| compound | symmetry | case | method | remark | result |
|---|---|---|---|---|---|
| Ag4Mg5Al | P4/mmm | - | SCAN+rVV10 | doubtful: it relaxed to a cell whose proportions differ from the given one's by over 8% | electronic DOS in a window of about ±0.2 eV centered on the Fermi energy 0.282 states/eV per atom |
| BaCuSO | No. 47 | -1.5% uniaxial strain along [001] | DFT (PBEsol) | - | electronic DOS in a window of about ±0.2 eV centered on the Fermi energy 0.385 states/eV per atom; avg. Fermi velocity v_F 4.561 10⁵ m/s |
| AgSi2As3 | No. 9 | - | PET-OMat-S (machine-learned potential) | - | E_f 0.02 eV atom⁻¹ |
| Zr8FeCoZn2 | No. 139 | - | r2SCAN meta-GGA | - | transverse elastic wave velocity in the polycrystal 2.668 km s⁻¹; elastic-constant Debye temperature T_D 330.0 K |